Simulation summary

Q: What does r2SCAN+U give for CaMo(BO3)2 (space group C2/c, No. 15)?
A: The elastic constant C11 is 152 GPa, the elastic constant C12 is 130 GPa, the elastic constant C13 is 95.1 GPa, the elastic constant C22 is 242 GPa, the elastic constant C23 is 69.3 GPa and the elastic constant C33 is 181 GPa.

Task: estimate the DFT (r2SCAN) result for AlF3 (space group Cmcm).
Answer: elastic constant C44 49.6 GPa, elastic constant C55 49.0 GPa and elastic constant C66 75.6 GPa

Task: estimate the DFT (r2SCAN) result for HfPt7Si2 (space group I4/mmm, No. 139).
Answer: elastic constant C11 342 GPa, elastic constant C12 217 GPa, elastic constant C13 162 GPa, elastic constant C33 377 GPa, elastic constant C44 78.8 GPa and elastic constant C66 144 GPa

Task: estimate the DFT (r2SCAN) result for DyNiSi2 (space group Cmcm, No. 63).
Answer: elastic constant C11 202 GPa, elastic constant C12 98.3 GPa, elastic constant C13 69.4 GPa, elastic constant C22 214 GPa, elastic constant C23 112 GPa and elastic constant C33 234 GPa

Q: What does DFT (r2SCAN) give for Y2PdAg3 (space group Pmm2, No. 25)?
A: The elastic constant C11 is 81.0 GPa, the elastic constant C12 is 46.5 GPa, the elastic constant C13 is 48.5 GPa, the elastic constant C22 is 122 GPa, the elastic constant C23 is 106 GPa and the elastic constant C33 is 128 GPa.

Q: What does DFT (r2SCAN) give for C14 Laves phase KAu2 (space group P63/mmc, No. 194)?
A: The elastic constant C11 is 108 GPa, the elastic constant C12 is 49.2 GPa, the elastic constant C13 is 42.3 GPa, the elastic constant C33 is 84.3 GPa and the elastic constant C44 is 20.8 GPa.

Q: What does DFT (r2SCAN) give for K2YNb5O15 (space group Cmmm, No. 65)?
A: The elastic constant C44 is 55.0 GPa, the elastic constant C55 is 74.2 GPa and the elastic constant C66 is 82.2 GPa.

Q: What does DFT (r2SCAN) give for Sr8In2Ga (space group C2/m, No. 12)?
A: The elastic constant C11 is 33.2 GPa, the elastic constant C12 is 11.5 GPa, the elastic constant C13 is 9.9 GPa, the elastic constant C22 is 44.0 GPa, the elastic constant C23 is 13.3 GPa and the elastic constant C33 is 36.0 GPa.

Q: What does r2SCAN+rVV10 give for NbS4 (space group C2/c, No. 15)?
A: The elastic constant C44 is 8.8 GPa, the elastic constant C55 is 28.4 GPa, the elastic constant C66 is 7.7 GPa, the elastic constant C15 is 40.6 GPa, the elastic constant C25 is -0.2 GPa and the elastic constant C35 is 11.4 GPa.

Task: estimate the DFT (r2SCAN) result for ScTaNb2C4 (space group P2/m, No. 10).
Answer: elastic constant C11 555 GPa, elastic constant C12 135 GPa, elastic constant C13 157 GPa, elastic constant C22 558 GPa, elastic constant C23 157 GPa and elastic constant C33 531 GPa

Q: What does r2SCAN+U give for BaNiCo2F8 (space group P-1, No. 2)?
A: The elastic constant C24 is 13.0 GPa, the elastic constant C25 is 0.1 GPa, the elastic constant C26 is 16.2 GPa, the elastic constant C34 is 14.4 GPa, the elastic constant C35 is -4.2 GPa and the elastic constant C36 is 8.3 GPa.

Q: What does DFT (r2SCAN) give for Sr2Pd2Zn (space group C2/c, No. 15)?
A: The elastic constant C46 is 4.8 GPa.

Q: What does r2SCAN+rVV10 give for Sr3AlSb3 (space group Cmce, No. 64)?
A: The elastic constant C11 is 70.0 GPa, the elastic constant C12 is 22.9 GPa, the elastic constant C13 is 18.5 GPa, the elastic constant C22 is 68.2 GPa, the elastic constant C23 is 24.3 GPa and the elastic constant C33 is 79.3 GPa.

Q: What does DFT (r2SCAN) give for FeTi6N4 (space group Cmcm)?
A: The elastic constant C44 is 143 GPa, the elastic constant C55 is 161 GPa and the elastic constant C66 is 167 GPa.

Q: What does r2SCAN+rVV10 give for C10H6Cl2N2S2 (space group P-1, No. 2)?
A: The elastic constant C44 is 9.8 GPa, the elastic constant C55 is 7.3 GPa, the elastic constant C66 is 4.2 GPa, the elastic constant C14 is -0.5 GPa, the elastic constant C15 is 2.4 GPa and the elastic constant C16 is 1.4 GPa.

Q: What does DFT (r2SCAN) give for YMgPt (space group P-62m, No. 189)?
A: The elastic constant C11 is 123 GPa, the elastic constant C12 is 73.0 GPa, the elastic constant C13 is 76.8 GPa, the elastic constant C33 is 121 GPa and the elastic constant C44 is 30.2 GPa.

Q: What does r2SCAN+U give for xieite (FeCr2O4)?
A: The elastic constant C11 is 423 GPa, the elastic constant C12 is 139 GPa, the elastic constant C13 is 107 GPa, the elastic constant C22 is 358 GPa, the elastic constant C23 is 135 GPa and the elastic constant C33 is 351 GPa.

Q: What does r2SCAN+rVV10 give for MgCd3Te4 (space group P-43m, No. 215)?
A: The elastic constant C11 is 52.1 GPa, the elastic constant C12 is 36.4 GPa and the elastic constant C44 is 19.0 GPa.

Q: What does DFT (r2SCAN) give for BaRu2Sn2B (space group P4/mmm, No. 123)?
A: The elastic constant C11 is 249 GPa, the elastic constant C12 is 68.3 GPa, the elastic constant C13 is 49.0 GPa, the elastic constant C33 is 52.2 GPa, the elastic constant C44 is 62.2 GPa and the elastic constant C66 is 86.9 GPa.

Q: What does DFT (r2SCAN) give for PtCu2Au8 (space group C2/m, No. 12)?
A: The elastic constant C46 is 6.0 GPa.

Q: What does DFT (r2SCAN) give for TaPt6Sn (space group P4/mmm, No. 123)?
A: The elastic constant C11 is 341 GPa, the elastic constant C12 is 194 GPa, the elastic constant C13 is 186 GPa, the elastic constant C33 is 316 GPa, the elastic constant C44 is 54.8 GPa and the elastic constant C66 is 105 GPa.

Q: What does r2SCAN+rVV10 give for CdZnSn2As4 (space group I-4, No. 82)?
A: The elastic constant C16 is 0.2 GPa.

Task: estimate the DFT (r2SCAN) result for Ti2FeIr (space group Fm-3m, No. 225).
Answer: elastic constant C11 308 GPa, elastic constant C12 134 GPa and elastic constant C44 84.0 GPa

Task: estimate the DFT (r2SCAN) result for TiRhPdZn (space group I-4m2).
Answer: elastic constant C11 253 GPa, elastic constant C12 156 GPa, elastic constant C13 163 GPa, elastic constant C33 253 GPa, elastic constant C44 98.4 GPa and elastic constant C66 124 GPa

Task: estimate the DFT (r2SCAN) result for Ba2Au3Ge (space group Pmm2, No. 25).
Answer: elastic constant C11 48.2 GPa, elastic constant C12 37.3 GPa, elastic constant C13 42.6 GPa, elastic constant C22 107 GPa, elastic constant C23 42.3 GPa and elastic constant C33 93.5 GPa

Q: What does r2SCAN+rVV10 give for NiP2S6 (space group C2)?
A: The elastic constant C11 is 105 GPa, the elastic constant C12 is 26.8 GPa, the elastic constant C13 is 4.5 GPa, the elastic constant C22 is 105 GPa, the elastic constant C23 is 5.0 GPa and the elastic constant C33 is 35.1 GPa.

Q: What does DFT (r2SCAN) give for PdPtSi2 (space group P21/m, No. 11)?
A: The elastic constant C46 is 6.1 GPa.

Q: What does r2SCAN+rVV10 give for C4H12N2O8P2Zn2 (space group P-1, No. 2)?
A: The elastic constant C11 is 68.8 GPa, the elastic constant C12 is 21.8 GPa, the elastic constant C13 is 27.9 GPa, the elastic constant C22 is 55.5 GPa, the elastic constant C23 is 27.0 GPa and the elastic constant C33 is 80.2 GPa.

Q: What does DFT (r2SCAN) give for SrSO4 (space group P21/c)?
A: The elastic constant C46 is -6.2 GPa.

Q: What does DFT (r2SCAN) give for Dy5Ga3 (space group I4/mcm, No. 140)?
A: The elastic constant C11 is 111 GPa, the elastic constant C12 is 39.5 GPa, the elastic constant C13 is 46.4 GPa, the elastic constant C33 is 76.9 GPa, the elastic constant C44 is 45.4 GPa and the elastic constant C66 is 43.8 GPa.

Task: estimate the DFT (r2SCAN) result for RhZnIn (space group Cmcm) (remark: elastically unstable).
Answer: elastic constant C44 -11.9 GPa, elastic constant C55 52.2 GPa and elastic constant C66 53.7 GPa

Q: What does DFT (r2SCAN) give for TiIrO4 (space group Pc, No. 7)?
A: The elastic constant C11 is 364 GPa, the elastic constant C12 is 232 GPa, the elastic constant C13 is 173 GPa, the elastic constant C22 is 315 GPa, the elastic constant C23 is 221 GPa and the elastic constant C33 is 378 GPa.